Computed values

With r2SCAN, we obtain for a neutral sodium vacancy (VNa) (site 2 of 2) in Na2PbMnBr6 (sodium lead manganese bromide) [R3, rhombohedral] (30-atom supercell) a total magnetic moment per cell of 14 μB and a maximum local spin moment of 4.595 μB.
With HLE16, we obtain for an arsenic-for-sulfur substitution (AsS) in ordered MgS0.2Se0.8 [Immm, orthorhombic] (1 of 7 replaced) a total magnetic moment per cell of 0.994 μB and a maximum local spin moment of 0.374 μB.
With PBEsol, we obtain for a titanium-for-silver substitution (TiAg) in chalcopyrite AgInS2 [I-42d, tetragonal] (1 of 8 replaced) (remark: doubtful: the moment doesn't fit the electron count, so bands are partly filled on this k-mesh) a total magnetic moment per cell of 1.815 μB and a maximum local spin moment of 1.099 μB.
Calculations on a ruthenium-for-lithium substitution (RuLi) in layered LiNbO2 (1 of 8 replaced) with PBEsol+SOC yield a total magnetic moment per cell of 0.999 μB, a maximum local spin moment of 0.720 μB and a largest magnitude of the atomic orbital moment μ_L of 0.042 μB.
Calculations on neutral antisite tellurium on the lithium sublattice (TeLi) (6-fold site) in Li2MnTeO6 [C2, monoclinic] (30-atom supercell) with r2SCAN yield a total magnetic moment per cell of 10 μB and a maximum local spin moment of 3.330 μB.
Calculations on a chromium-for-phosphorus substitution (CrP) in Ag3PSe4 [Pmn21, orthorhombic] (1 of 4 replaced) with PBEsol yield a total magnetic moment per cell of 1 μB and a maximum local spin moment of 1.360 μB.
With r2SCAN, we obtain for a niobium-for-tin substitution (NbSn) in MgCu2SnTe4 (magnesium copper tin telluride) [I-42m, tetragonal] (1 of 4 replaced) a total magnetic moment per cell of 1 μB and a maximum local spin moment of 0.886 μB.
With vdW-DF, we obtain for a germanium-for-vanadium substitution (Ge_V) in ScVO4 (scandium vanadium oxide) [C2/c, monoclinic] (1 of 4 replaced) a total magnetic moment per cell of 0.999 μB and a maximum local spin moment of 0.116 μB.